First-principles data

* (314̄4) twin boundary in hcp Ti: PBEsol (remark: the same calculation in r2SCAN missed its lab check; may depend on the cell's size) grain boundary energy 0.762 J/m²